| Formula | Symmetry | Theory | Result |
|---|---|---|---|
| Nd3CoAlS7 | P6_3, no. 173 | r²SCAN | valence-band separation E_v1 − E_v2 within the VBM spin channel 0.02 eV |
| Na4SnTe4 | P2_12_12_1, no. 19 | r2SCAN+rVV10 | mean net atomic charge of Na from Bader analysis 0.85 e; mean net atomic charge of Sn from Bader analysis 0.82 e; mean net atomic charge of Te from Bader analysis -1.05 e |
| LuTa6Cl18 | R-3, no. 148 | r2SCAN+rVV10 | V_zz at the Lu nucleus -1.79 ×10²¹ V/m²; η of the EFG at Lu 0.00; Lu quadrupolar coupling constant C_Q (absolute value) 151 MHz; highest zero-field quadrupole resonance frequency of the Lu nuclei 32.5 MHz; V_zz at the Ta nucleus -15.3 ×10²¹ V/m²; η of the EFG at Ta 0.01 |
| La2Pd3Sb | P6_3/mmc, no. 194 | r²SCAN | ε_2^inter(3 eV) 13; ε_2^inter(5 eV) 7.5 |
| C21H21ClO3Sn | R3, no. 146 | r2SCAN+rVV10 | formation energy from the elements -0.12 eV/atom |
| LaRh6Ge3As | P-6m2 | r²SCAN | real permittivity ε′ at 633 nm 3.9; Im(ε) at 633 nm 23 |
| YRh3Si7 | R-3c, no. 167 | r²SCAN | rigidity modulus 110 GPa; E-modulus 271 GPa; Poisson's ratio 0.23; ρ 5.97 g/cm^3; bulk modulus (K) 167 GPa; Ranganathan–Ostoja-Starzewski anisotropy index 0.02 |
| MgAu2In2 | Pmmn, no. 59 | r²SCAN | resistivity–mean free path product along the worst axis 22.4 ×10⁻¹⁶ Ω m² |
| BeIn2S4 | I-42m, no. 121 | r²SCAN | energy above the convex hull 19 meV per atom; E_coh 3.79 eV/atom; ρ 3.81 g/cm^3 |
| Ni(NH3)4(SCN)2 | C2/m, no. 12 | r2SCAN+rVV10 | density-of-states mass of conduction electrons 4.2 m0; effective DOS N_c (T = 300 K) 2.1e+20 per cm³; gap to the next-higher conduction band in the same spin channel 0.04 eV; separation between the spin-up and spin-down conduction band minima 0.55 eV; m_h* 15 m0; valence-band density-of-states effective mass 12 m0 |
| RbCrP2Se3S4 | C2, no. 5 | r2SCAN+rVV10 | V_zz at the Rb nucleus 2.45 ×10²¹ V/m²; η of the EFG at Rb 0.50; Rb quadrupolar coupling constant C_Q (absolute value) 7.90 MHz; highest zero-field quadrupole resonance frequency of the Rb nuclei 4.11 MHz; V_zz at the Cr nucleus -0.175 ×10²¹ V/m²; η of the EFG at Cr 0.11 |
| Ca3RhAs2 | Pnma, no. 62 | r²SCAN | rhodium 4d occupation number per atom 8.8; normalized first moment of the occupied Rh 4d projected density of states about E_F -2.04 eV; arsenic 4s occupation number per atom 1.7; normalized first moment of the occupied As 4s projected density of states about E_F -10.65 eV; arsenic 4p occupation number per atom 4.6; normalized first moment of the occupied As 4p projected density of states about E_F -2.56 eV |
| Sc6GaSn2 | P-62m, no. 189 | r²SCAN | real permittivity ε′ at 633 nm 1.0; Im(ε) at 633 nm 22 |
| Y2PtAs2 | P6_3mc, no. 186 | r²SCAN | unscreened Drude plasma energy 1.88 eV; lowest bulk plasmon energy 16.37 eV; solar absorptance α_s (opaque) 57 %; visible light transmittance of a 10 nm film 38 %; spectral width of the indefinite-permittivity range 0.00 eV; average interband contribution to Im(ε) in the 800–2500 nm range 11 |
| SrAg2MnBr8 | P2/m, no. 10 | r2SCAN+U+rVV10 | mean net atomic charge of Ag from Bader analysis 0.62 e; mean net atomic charge of Sr from Bader analysis 1.58 e; mean net atomic charge of Mn from Bader analysis 1.39 e; mean net atomic charge of Br from Bader analysis -0.53 e |
| MgFe4Al8 | I4/mmm, no. 139 | r²SCAN | unscreened Drude plasma energy 4.36 eV; lowest of the three principal unscreened plasma energies 3.33 eV; lowest bulk plasmon energy 17.50 eV; negative of the ratio of the real to the imaginary part of the permittivity at 633 nm 0.00; solar absorptance α_s (opaque) 43 %; visible light transmittance of a 10 nm film 29 % |
| Cu2AgZn3 | P4/mmm, no. 123 | r²SCAN | shortest Cu–Zn bond length 2.53 Å; shortest Ag–Zn bond length 2.75 Å |
| TlCaO2Cl | P2_1/m, no. 11 | HSE | calculated band-gap energy 3.15 eV |
| Y3ScSn2C | Immm | r²SCAN | elastic tensor component C11 163 GPa; elastic tensor component C12 33.1 GPa; elastic tensor component C13 36.4 GPa; elastic tensor component C22 175 GPa; elastic tensor component C23 25.3 GPa; elastic tensor component C33 157 GPa |
| Sc4HfNi5 | P4/mmm, no. 123 | r²SCAN | CIELAB lightness L* 66; color coordinate a* 0.00; b* (CIELAB color) -3; CIELAB chroma 3 |
| Fe2RhPt2 | C2/m, no. 12 | r²SCAN | mean net atomic charge of Fe from Bader analysis 0.80 e; mean net atomic charge of Rh from Bader analysis -0.20 e; mean net atomic charge of Pt from Bader analysis -0.69 e |
| BaAgBe2Cl8 | R-3, no. 148 | r²SCAN | volume magnetization μ_0M 0.043 T; spin polarization at the Fermi level -100 % |
| Cs2PaI8 | C2/m, no. 12 | r2SCAN+rVV10 | formation energy from the elements -1.15 eV/atom |
| Ba5Er8Zn4O21 | I4/m, no. 87 | r²SCAN | m* of holes parallel to the (001) plane 5.7 m0; hole mass parallel to the c-axis 0.59 m0 |
| Li2MgVF6 | R3 | r2SCAN+U shifted to the HSE06 gap | absorption threshold for vertical transitions at α = 1 μm⁻¹ 7.74 eV; calculated optical absorption onset relative to E_g 3.42 eV; absorption threshold for vertical transitions at α = 10 μm⁻¹ 9.95 eV; linear absorption coefficient (direct transitions, 589 nm) 0.00 per μm; maximum theoretical PV efficiency for a 0.5-micrometer-thick absorber (direct absorption only) 0.0 % |
| PbMn3(CO3)4 | R32 | r2SCAN+U | volume per atom 11.5 Å³/atom |
| Sr2Pt3O8 | R-3m, no. 166 | r²SCAN | rigidity modulus 41.1 GPa; E-modulus 111 GPa; Poisson's ratio 0.35; ρ 7.93 g/cm^3; bulk modulus (K) 123 GPa; Ranganathan–Ostoja-Starzewski anisotropy index 0.91 |
| Er2UO6 | Immm, no. 71 | r²SCAN | a-axis hole mass m_h,a 0.99 m0; m_h* (∥ b) 1.7 m0; hole mass parallel to the c-axis 2.0 m0 |
| TiMo5Si2 | P-4m2, no. 115 | r²SCAN | K_0 245 GPa |
| CuIr5S8 | F-43m, no. 216 | r²SCAN | volume magnetization μ_0M 0.097 T; spin polarization at the Fermi level 94 % |
| LaIrAl3 | I4mm | r²SCAN | lanthanum 5d occupation number per atom 2.1; normalized first moment of the occupied La 5d projected density of states about E_F -2.30 eV; lanthanum 4f occupation number per atom 0.2; normalized first moment of the occupied La 4f projected density of states about E_F -1.62 eV; iridium 5d occupation number per atom 8.2; normalized first moment of the occupied Ir 5d projected density of states about E_F -2.71 eV |
| K2HgF4 | Fdd2 | r2SCAN shifted to the HSE06 gap | refractive index in the long-wavelength limit 1.58; high-frequency dielectric constant 2.49; refractive index at 589 nm 1.60; optical anisotropy Δn in the long-wavelength limit 0.052; birefringence Δn at 589 nm 0.056; Abbe number 44 |